DFT results

[PBEsol] AlCl2 (Pnna): density = 1.948 g/cm³, mean distance to the nearest neighbour = 2.275 Å, lattice constant a = 7.251 Å, lattice constant b = 9.550 Å, lattice constant c = 9.641 Å, mean distance from the Al site to its first shell of neighbours = 2.852 Å
[PBEsol] Pb2NbSnO6 (P4/mmm): density = 8.914 g/cm³, mean distance to the nearest neighbour = 2.179 Å, lattice constant a = 4.069 Å, lattice constant c = 8.123 Å, mean distance from the Nb site to its 6 nearest neighbours = 2.013 Å